First-principles data

AgCuCdSnSe4 in I-4 by r²SCAN+rVV10 → modulus of elasticity 45 GPa
rhombohedral InGaAsP in R3m by DFT-r2SCAN → modulus of elasticity 97 GPa